Calculated properties

## monoclinic Cu3 Rb1 S2 in C2/m, monoclinic
DFT-PBEsol results
mean nearest-neighbour (NN) distance of rubidium for a coordination number of 17: 3.570 Å